ZnPuO4 (Pnc2) by HSE06 -> computed least direct gap 2.29 eV
BaLaCuTeS<sub>2</sub> (Cmcm) by r2SCAN+SOC -> valence spin splitting 0.00 meV, valence spin splitting coefficient α 0.00 eV Å, conduction spin splitting 0.00 meV, conduction spin splitting coefficient α 0.00 eV Å
Zn<sub>4</sub>As<sub>2</sub>P (Fd-3m) by r2SCAN -> formation energy -0.1 eV/atom
CsCu<sub>3</sub>TiS<sub>4</sub> (P2<sub>1</sub>/m) by r2SCAN -> electrons per atom (filled shells, S 3p) 4.9, band centre from the valence band top (filled shells, S 3p) -3.46 eV
C10H20MnO12 (P-1) by r2SCAN+U+rVV10 -> gap slope with pressure -42.0 meV/GPa, computed gap slope with log volume 0.88 eV, computed least direct gap slope with log volume 0.88 eV, log moment slope with log volume 0.00, hydrostatic bulk modulus 20.9 GPa
CaIn<sub>2</sub>Bi<sub>2</sub> (Cmcm) by r2SCAN+rVV10 -> formation energy -0.3 eV/atom
Pd<sub>5</sub>Pt<sub>4</sub>Ag (P4/mmm) by r2SCAN -> colour CIELAB (L*) 88, colour CIELAB (a*) 1, colour CIELAB (b*) 4, colour CIELAB (C*) 5
BaCoZnGa2 (P4/mmm) by r2SCAN -> colour CIELAB (L*) 78, colour CIELAB (a*) 0.00, colour CIELAB (b*) 1, colour CIELAB (C*) 1